DFT results

Compound	System	Theory	Remark	Fermi level, counted upwards from the conduction band minimum, at which the ion takes two electrons and parts into a neutral O vacancy and a distant ion (charge +1) [eV]
F on O's site in amorphous In-Ga-Zn oxide (In:Ga:Zn = 3:2:1)	at an O site originally bonded to Ga at 1.88 Å, Ga at 1.89 Å, In at 2.25 Å, In at 2.29 Å	HSE06 (relaxed in HSE06)	a learned potential made the glass; not checked against measurements; one site in one model	0.62
substitutional Cl at the O site in a-InGaZnO with In:Ga:Zn = 1:1:4	O site originally coordinated by Ga (1.82 Å) and two Zn (1.90 and 1.94 Å)	DFT-HSE06	a learned potential made the glass; not checked against measurements; one site in one model	0.55
substitutional F at the O site in a-InGaZnO with In:Ga:Zn = 3:1:2	4-fold O site, pre-defect In–O distances 2.10/2.18/2.21/2.27 Å	HSE06 (relaxed in HSE06)	a learned potential made the glass; not checked against measurements; one site in one model	0.77
F occupying the oxygen site in a-InGaZnO$_{4}$	fourfold-coordinated O site, originally 1.86 Å from Ga, 2.17 Å from In, 2.18 and 2.19 Å from two Zn	DFT-HSE06	a learned potential made the glass; not checked against measurements; one site in one model	0.57
Cl occupying the oxygen site in a-Ga$_{2}$O$_{3}$	O site, d(Ga–O) = 1.90, 1.90, 1.98 Å in the defect-free cell	DFT-r2SCAN	a learned potential made the glass; not checked against measurements; one site in one model	0.05
O-site F in amorphous In-Zn mixed oxide ([In]:[Zn] = 1:3)	site: O, original neighbors: In 2.08 Å, In 2.11 Å, Zn 2.15 Å, In 2.35 Å	DFT-r2SCAN	a learned potential made the glass; not checked against measurements; one site in one model	0.75
O-site F in amorphous In-Ga mixed oxide ([In]:[Ga] = 1:2)	O site, d(Ga–O) = 1.81, 1.86 Å and d(In–O) = 2.06 Å in the defect-free cell	DFT-r2SCAN	a learned potential made the glass; not checked against measurements; one site in one model	0.51
substitutional F at the O site in a-InGaZnO with In:Ga:Zn = 1:4:1	O site, d(Ga–O) = 1.81, 1.87 Å and d(Zn–O) = 1.94 Å in the defect-free cell	HISS	a learned potential made the glass; not checked against measurements; one site in one model	-0.18
substitutional Cl at the O site in a-InGaZnO with In:Ga:Zn = 2:1:1	O site, d(O–Ga) = 1.86, 1.88 Å, d(O–Zn) = 2.10 Å and d(O–In) = 2.14 Å in the defect-free cell	DD-PBE0	a learned potential made the glass; not checked against measurements; one site in one model	-0.25